{"compound": "tetragonal NbSi2C3", "space_group": "#119", "method": "hybrid DFT (HSE06)", "remark": "doubtful: it includes the strain energy of another functional's geometry", "formation energy [eV/atom]": 0.09}
{"compound": "CaYCuSi", "space_group": "F-43m", "method": "PET-OMat-S (machine-learned potential)", "formation energy [eV/atom]": -0.36}
{"compound": "HfSn2GeO8", "space_group": "Cmm2", "method": "DFT-PBEsol", "formation energy [eV/atom]": -2.20}
{"compound": "Pd3Pt3GeSi2", "space_group": "P-6", "method": "DFT (LDA)", "remark": "doubtful: it includes the strain energy of another functional's geometry", "formation energy [eV/atom]": -0.68}
{"compound": "orthorhombic AuAg2In", "space_group": "#47", "method": "TPSS", "remark": "doubtful: it includes the strain energy of another functional's geometry", "formation energy [eV/atom]": -0.11}
{"compound": "monoclinic Cs4H4TeSSe2", "space_group": "#8", "method": "DFT-PBEsol", "formation energy [eV/atom]": -0.69}
{"compound": "orthorhombic Sc2In3N5", "space_group": "#44", "method": "vdW-DF-cx", "remark": "doubtful: it includes the strain energy of another functional's geometry", "formation energy [eV/atom]": -0.92}
{"compound": "Sr2PdCu", "space_group": "R3m", "method": "MACE-MPA-0 (machine-learned potential)", "formation energy [eV/atom]": -0.36}
{"compound": "rhombohedral In4AlN4Sb", "space_group": "#160", "method": "DFT-PBEsol", "formation energy [eV/atom]": -0.15}
{"compound": "tetragonal HfRuNiSi2", "space_group": "#119", "method": "DFT (r2SCAN)", "formation energy [eV/atom]": -0.75}
{"compound": "tetragonal LiAuMoO4", "space_group": "#82", "method": "DFT (r2SCAN)", "formation energy [eV/atom]": -1.56}
{"compound": "tetragonal Zn5S4Te", "space_group": "#119", "method": "hybrid DFT (HSE06)", "remark": "doubtful: it includes the strain energy of another functional's geometry", "formation energy [eV/atom]": -0.86}